1. La- and H-doped o-HfO₂ (Pca2₁), La on 3.12% of cation sites and H on 1.56% of anion sites, stress-free, Hf₃₁LaO₆₃H SQS supercell, one configuration: r²SCAN+rVV10 average dynamical charge of La, Born (transverse) 4.18 e, average dynamical charge of Hf, Born (transverse) 5.19 e, average dynamical charge of O, Born (transverse) -2.61 e, average dynamical charge of H, Born (transverse) -0.93 e